Calculated properties

According to HSE06, orthorhombic In2TeS in Pmn21 has a computed band gap of 1.19 eV.